Task: estimate the r²SCAN result for an O atom (bonded to 1 Ga and 2 Zn at 1.82 to 1.97 Å) in a-InGaZnO₄ obtained at a quenching rate of 270 K ps⁻¹ (pristine, quenched model 2) (remark: such values missed their lab check; a learned potential made the glass).
Answer: ¹⁷O NMR quadrupolar coupling parameter C_Q 4.43 MHz and electric field gradient asymmetry parameter 0.32